Simulation summary

Ti8Fe2ZnCd [I4/mmm], +1.5% uniaxial strain along [001]
functional: HISS
average volume per atom: 15.6 Å³/atom

HfCdN₂ [#166], biaxial ε∥ = +0.8%, (0001) plane
functional: r2SCAN meta-GGA
average volume per atom: 12.8 Å³/atom

Rh₇Ti [#225], biaxial ε∥ = +2%, (001) plane
functional: DFT (PBEsol)
average volume per atom: 13.9 Å³/atom

BiScO₃ [#9], (100) in-plane biaxial strain of +3%, no out-of-plane cell relaxation
functional: HSE06 hybrid DFT
calculated smallest direct gap: 4.175 eV